DFT results

Task: estimate the LDA result for ZrO2, polar orthorhombic phase (Pca21) ((001) film at -1% biaxial strain, single domain, axis 1 the long one and 3 along the polarization as counted from fluorite) (remark: not checked against measurements).
Answer: d33,f along the film normal -3.82 pm/V

Task: estimate the LAK on r²SCAN geometries result for heavily oxygen-doped GaN (P63mc, 2.78% of the nitrogen replaced, 1.2×10²¹ dopant atoms/cm³) (periodic array of neutral dopants, at the undoped r2SCAN lattice, no spin-orbit coupling) (remark: the same calculation in HSE06 missed its lab check).
Answer: Fermi level position above the VBM 3.814 eV, increase in the optical absorption threshold energy 1.299 eV, m*_opt (electrons) 0.466 m0 and unscreened plasma frequency 1.90 eV

Task: estimate the RPBE result for a 2-atom Ir cluster on bare IrO2(110) (lowest form found, unreacted with the surface) (remark: the same calculation in r2SCAN+rVV10 missed its lab check; may include a change of the surface itself; the thin slab distorts).
Answer: energy gain per atom on clustering of isolated adatoms (positive if clustering is favourable) 0.97 eV and ΔE for detaching one adatom to infinite separation on the surface 1.95 eV

Q: What does r²SCAN+rVV10 give for Ti-alloyed polar Pca2₁ Hf0.5Zr0.5O2 with Ti on 18.8% of cation sites (stress-free, one quasi-random Hf13Zr13Ti6O64 cell, uniform polarization reversal with the polar and spacer layers swapping roles)?
A: The average volume per cation in the transition-state structure is 34.59 Å^3 and the calculated band gap E_g (at the transition state) is 3.61 eV.

Task: estimate the r2SCAN result for substitutional Re on the Ge site (Re_Ge) in zincblende Ge0.5Si0.5 (space group No. 216) (ordered model, charge -1).
Answer: Re displacement from the ideal lattice site 0.00 Å

Q: What does r²SCAN on r²SCAN+rVV10 geometries give for one NH3 molecule in a-SiO2 with OH:Si = 1:6 (Si36O75H6 cell) (at one cell's bottleneck, in a ring of 10 Si and 10 O atoms, centred 2.37 Å from the nearest atom of the undisturbed glass, closest contact H to O 1.88 Å) (remark: not checked against measurements; the glass is a bond-switching model; a lower path may be missing)?
A: The permeation energy barrier ΔE_perm (top of the easiest pathway through the glass, with the free gas as zero) is 0.43 eV and the diffusion activation energy E_D (maximum along the most favourable pathway through the glass, measured from the most stable site) is 0.94 eV.

Task: estimate the B2GP-PLYP-D3(BJ)//ωB97X-D3(BJ) result for the gas-phase dissociation SnMe(NH2) → Sn(NH2) + CH3 (remark: not checked against measurements).
Answer: BDE at 0 K 2.42 eV

Q: What does TASK give for V_O defect in the interface region of Si4O5N2 on Si(001) (2.8 Å into the amorphous Si4O5N2 from interface 1, at a site bonded to 2 Si) (remark: one site in one model; one charge is only metastable; includes a wider rearrangement of the stack; not converged with the cell's size; the same calculation in HSE06 missed its lab check)?
A: The thermodynamic charge-state transition energy (+2/0) from the top of the silicon valence band is -0.89 eV and the thermodynamic charge-state transition energy (+1/0) from the top of the silicon valence band is -1.08 eV.